r2SCAN ΔSCF run on 2H-MoS2 in P63/mmc, vacant sulfur site neighboring a titanium dopant on a molybdenum site (Va_S–Ti_Mo), 2H polytype, at the measured lattice, charge -2, atom: Ti with 5 S at 2.37 to 2.39 Å, part of the defect (remark: such values missed their lab check, which had only other elements) finished: Ti 2p core-level binding energy shift relative to substitutional Ti on the Mo site in charge state -2 = 0.07 eV, Ti 2p initial-state CLS vs. Ti_Mo (q = -2) = 0.14 eV, final-state contribution to the Ti 2p core-level shift relative to Ti on the Mo site in charge state -2 = -0.07 eV
r2SCAN ΔSCF run on TiN(001)–amorphous ZrO2–TiN(001) junction with O added at an areal density of 5.2 nm⁻², Ti atom (bonded to 5 N at 1.92 to 2.14 Å; 2.2 Å from the defect's centre; 0.3 Å into the electrode from the electrode's outer plane) at an O vacancy (1.9 Å into the amorphous ZrO2 from the electrode's outer plane) in a stack (remark: atoms' shifts narrowly missed their lab check; one small model of the interface; a lower structure may be missing) finished: Ti 2p BE shift vs. the same atom without the defect = -0.68 eV
PBEsol ΔSCF on r2SCAN geometries run on orthorhombic Hf0.5Zr0.5O2 capacitor with TiN(111) electrodes, Ti atom (bonded to 3 N at 2.04 to 2.10 Å and 2 O at 2.12 to 2.19 Å; 3.8 Å from the defect's centre; in the electrode's outer plane that the polarization points towards) at Cl on O's site (1.6 Å into the orthorhombic Hf0.5Zr0.5O2 from the electrode's outer plane that the polarization points towards) in a stack (remark: atoms' shifts narrowly missed their lab check; one small model of the interface; includes a wider rearrangement of the stack; atoms move off their sites; the stack's own moments are left out) finished: Ti 2p BE shift vs. the same atom without the defect = -0.24 eV, initial-state contribution to the Ti 2p core-level shift relative to the same atom without the defect = -0.22 eV, final-state contribution to the Ti 2p core-level shift relative to the same atom without the defect = -0.02 eV
r2SCAN ΔSCF run on monoclinic HfO2(010) between TiN(001) electrodes with 3.7 more O per nm², Ti atom (bonded to 5 N at 2.02 to 2.21 Å and 1 H at 2.10 Å; bonded to the added H; in the electrode's outer plane) at H on O's site (2.0 Å into the monoclinic HfO2(010) from the electrode's outer plane) in a stack (remark: atoms' shifts narrowly missed their lab check; one small model of the interface) finished: Ti 2p BE shift vs. the same atom without the defect = -0.45 eV
PBEsol ΔSCF on r2SCAN geometries run on beta-Si3N4 in P63/m, titanium dopant on a silicon site neighboring a phosphorus dopant on a silicon site (Ti_Si–P_Si), charge +1, atom: Ti with 4 N at 1.86 to 1.94 Å, part of the defect (remark: such values missed their lab check, which had only other elements; less sure, as charge may have moved towards the hole) finished: Ti 2p core-level binding energy shift relative to substitutional Ti on the Si site in charge state 0 = 0.59 eV
LAK ΔSCF on r2SCAN geometries run on HfO2/SiO2 (both amorphous) between (001)-oriented TiN electrodes with O added at an areal density of 1.7 nm⁻², Ti atom (bonded to 5 N at 1.99 to 2.17 Å and 1 Cl at 2.69 Å; bonded to the added Cl; in the electrode's outer plane against the amorphous HfO2) at Cl on O's site (2.4 Å into the amorphous HfO2 from the electrode's outer plane) in a stack (remark: atoms' shifts narrowly missed their lab check; one small model of the interface; the stack has a lower, rebuilt form; includes a wider rearrangement of the stack) finished: Ti 2p BE shift vs. the same atom without the defect = -0.36 eV
r2SCAN ΔSCF run on AlN, titanium dopant on an aluminum site neighboring a scandium dopant on an aluminum site (Ti_Al–Sc_Al), charge +1, atom: Ti with 4 N at 1.90 to 1.94 Å, part of the defect (remark: such values missed their lab check, which had only other elements) finished: Ti 2p core-level binding energy shift relative to substitutional Ti on the Al site in charge state +1 = -0.09 eV, Ti 2p initial-state CLS vs. Ti_Al (q = +1) = -0.09 eV, final-state contribution to the Ti 2p core-level shift relative to Ti on the Al site in charge state +1 = 0.00 eV